r2SCAN meta-GGA predicts that BiLi₃F₆ (Pmn2₁) has an atomic volume of 11.1 Å³ per atom.